Simulation summary

When Pd5NiC2 (No. 5) is calculated with PBEsol, the density of states within about 0.4 eV of the Fermi energy is 0.447 states/eV per atom and the mixing enthalpy with respect to R-3c Ni3C and R-3c Pd3C is 26.32 meV atom⁻¹.
We ran rVV10 on Se substituting for Te (site 5 of 5) in La2Te5 (P21/m) (1 in 20) (remark: doubtful: it relaxed to a cell whose proportions differ from the given one's by over 8%) and found that its density of states within about 0.4 eV of the Fermi energy is 0.272 states/eV per atom.
We ran OFR2 on a Pb_Mg center in Au5MgSr (No. 119) (1/4 substitution) and found that its density of states within about 0.4 eV of the Fermi energy is 0.328 states/eV per atom.
When a Se_i^0 center in VWS3Se (No. 156) (supercell of 36 atoms) is calculated with vdW-DF, the density of states within about 0.4 eV of the Fermi energy is 0.324 states/eV per atom, the spin polarisation near the Fermi level is -18.11 %, the total spin magnetic moment of the cell is 4.464 μ_B and the maximum atom-resolved spin moment is 0.746 μ_B.
When a Pb_Sb center in NiLaSb (No. 194) (1/8 substitution) is calculated with rev-vdW-DF2, the density of states within about 0.4 eV of the Fermi energy is 0.654 states/eV per atom.
We ran r2SCAN on a neutral Cu vacancy (site 1 of 2) in TiCu6Al6 (C2/m) (26-atom cell) and found that its density of states within about 0.4 eV of the Fermi energy is 0.332 states/eV per atom.
We ran OFR2 on an Y_Zn^0 center in GaZn2Y3 (No. 123) (supercell of 24 atoms) and found that its density of states within about 0.4 eV of the Fermi energy is 0.920 states/eV per atom.
We ran PBEsol on a N_C center in InYb3C (No. 221) (1/7 substitution) and found that its density of states within about 0.4 eV of the Fermi energy is 5.400 states/eV per atom.
When Al5Cu (No. 187) is calculated with r2SCAN, the density of states within about 0.4 eV of the Fermi energy is 0.383 states/eV per atom.
We ran BEEF-vdW on a W_Mo^0 center in CrMoWC3 (No. 156) (supercell of 24 atoms) (remark: doubtful: the average over energy may be far from the value at the Fermi level itself, and can even change the other way) and found that its density of states within about 0.4 eV of the Fermi energy is 0.257 states/eV per atom.
When a Fe_Co center (site 4 of 4) in CuCo (No. 156) (25% Fe doping) is calculated with PBEsol, the density of states within about 0.4 eV of the Fermi energy is 0.816 states/eV per atom, the spin polarisation near the Fermi level is -29.87 %, the total spin magnetic moment of the cell is 6.887 μ_B and the maximum atom-resolved spin moment is 2.235 μ_B.
When a Zn_Pt center in Cu3Pt2 (No. 12) (1/12 substitution) is calculated with r²SCAN+rVV10, the density of states within about 0.4 eV of the Fermi energy is 0.494 states/eV per atom.
We ran r2SCAN on a F_O center in PtCs3O4 (No. 139) (1/16 substitution) and found that its density of states within about 0.4 eV of the Fermi energy is 0.847 states/eV per atom.
We ran TM on ordered Mg0.5Cd0.5Te (No. 123) and found that its density of states within about 0.4 eV of the Fermi energy is 0.314 states/eV per atom and its mixing enthalpy with respect to Fm-3m CdTe and Fm-3m MgTe is 8.283 meV atom⁻¹.
We ran r2SCAN on a C_i^0 center in Rh6SrGe3Si (No. 187) (supercell of 33 atoms) and found that its density of states within about 0.4 eV of the Fermi energy is 0.362 states/eV per atom.
We ran rVV10 on PtHfTe4 (No. 164) (remark: doubtful) and found that its density of states within about 0.4 eV of the Fermi energy is 0.288 states/eV per atom.
When a Pt_S^0 center (site 2 of 4) in Pt2SnNbS8 (No. 12) (supercell of 24 atoms) is calculated with rVV10 (remark: doubtful: the average over energy may be far from the value at the Fermi level itself, and can even change the other way), the density of states within about 0.4 eV of the Fermi energy is 0.231 states/eV per atom.
When GaZr2N (No. 194) is calculated with LDA, the density of states within about 0.4 eV of the Fermi energy is 0.359 states/eV per atom.
We ran rMS-RPBEl on a Re_Fe center in full-Heusler Co2FeGe (1/8 substitution) and found that its density of states within about 0.4 eV of the Fermi energy is 0.645 states/eV per atom, its spin polarisation near the Fermi level is -50.80 %, its total spin magnetic moment of the cell is 46.04 μ_B and its maximum atom-resolved spin moment is 3.028 μ_B.
We ran HSE06 on antiperovskite Ca3GeN and found that its density of states within about 0.4 eV of the Fermi energy is 0.549 states/eV per atom.
We ran HSE12s on Ir6Hf3Sc2Y (No. 71) and found that its density of states within about 0.4 eV of the Fermi energy is 0.335 states/eV per atom and its mixing enthalpy with respect to I4/mmm ScHfIr2 and I4/mmm YHfIr2 is 3.909 meV atom⁻¹.
When Al15Fe9O32 (No. 12) is calculated with LDA (remark: not the ground state), the density of states within about 0.4 eV of the Fermi energy is 0.505 states/eV per atom, the spin polarisation near the Fermi level is -91.67 % and the maximum atom-resolved spin moment is 3.580 μ_B.
When O substituting for C (next to 6 Ta) in Ta4VC5 (I4/mmm) (1 in 25) is calculated with PBEsol (remark: doubtful: the cells may differ in a second way, such as a distortion that only some of them made, so their differences needn't come from the stated change), the density of states within about 0.4 eV of the Fermi energy is 0.407 states/eV per atom.
When a neutral Mg vacancy in MgLaCu2Si2 (C2/m) (24-atom cell) is calculated with LDA, the density of states within about 0.4 eV of the Fermi energy is 0.426 states/eV per atom.
We ran vdW-DF-cx on VWBC (Pm) and found that its density of states within about 0.4 eV of the Fermi energy is 0.508 states/eV per atom.
When a Ti_Hf center (site 2 of 2) in WZr2Hf2C5 (No. 160) (16.7% Ti doping) is calculated with r²SCAN+SOC (remark: doubtful: the cells may differ in a second way, such as a distortion that only some of them made, so their differences needn't come from the stated change), the density of states within about 0.4 eV of the Fermi energy is 0.195 states/eV per atom.
We ran HISS on θ-MnN and found that its density of states within about 0.4 eV of the Fermi energy is 0.197 states/eV per atom and its maximum atom-resolved spin moment is 3.837 μ_B. In the lab, MnN (θ, tetragonally distorted rocksalt, I4/mmm) shows an ordered moment of 3.3 μB (for Mn, 298 K, neutron powder diffraction).
We ran AM05 on Ti10Ge3Si3 (Amm2) and found that its density of states within about 0.4 eV of the Fermi energy is 0.744 states/eV per atom.
We ran HSE06+D3(BJ) on AsP (No. 156) and found that its density of states within about 0.4 eV of the Fermi energy is 0.087 states/eV per atom.
When Ga substituting for Sb in A15 V3Sb (Pm-3n) (1 in 8) is calculated with HSEsol, the density of states within about 0.4 eV of the Fermi energy is 0.504 states/eV per atom.
When a Ni_Co center (site 1 of 7) in Cu2Ag5Co7 (No. 156) (14.3% Ni doping) is calculated with HISS, the density of states within about 0.4 eV of the Fermi energy is 0.273 states/eV per atom, the spin polarisation near the Fermi level is -16.99 %, the total spin magnetic moment of the cell is 13.35 μ_B and the maximum atom-resolved spin moment is 2.346 μ_B.
When a Zn_Ir center in A15 IrV3 (1/8 substitution) is calculated with r²SCAN+SOC, the density of states within about 0.4 eV of the Fermi energy is 0.787 states/eV per atom.